First-principles data

PtCdMgO4 in Imma | r2SCAN for the defects, against the other code's G0W0 band edges | p-type doping limit above G0W0's valence-band top 0.89 eV | n-type doping limit below G0W0's conduction-band bottom 0.63 eV
Mg38PbO39 in I4/m | r2SCAN for the defects, against the other code's G0W0 band edges | p-type doping limit above G0W0's valence-band top 0.08 eV | n-type doping limit below G0W0's conduction-band bottom 4.76 eV
ordered Cd0.5Zn0.5S in I-42d | r2SCAN+rVV10 for the defects, against the other code's G0W0 band edges | p-type doping limit above G0W0's valence-band top 0.38 eV | n-type doping limit below G0W0's conduction-band bottom -0.62 eV
MgCaAsI in P-3m1 | r2SCAN+rVV10 for the defects, against the other code's G0W0 band edges | p-type doping limit above G0W0's valence-band top 1.27 eV | n-type doping limit below G0W0's conduction-band bottom 0.01 eV
normal spinel Mg2SnO4 in Fd-3m | r2SCAN for the defects, against the other code's G0W0 band edges | p-type doping limit above G0W0's valence-band top 2.57 eV | n-type doping limit below G0W0's conduction-band bottom -0.55 eV
wurtzite BeSe in P63mc | r2SCAN for the defects, against the other code's G0W0 band edges | p-type doping limit above G0W0's valence-band top -0.13 eV | n-type doping limit below G0W0's conduction-band bottom 1.11 eV
B3As2P in Cmc21 | r2SCAN for the defects, against the other code's G0W0 band edges | p-type doping limit above G0W0's valence-band top -0.79 eV | n-type doping limit below G0W0's conduction-band bottom -0.30 eV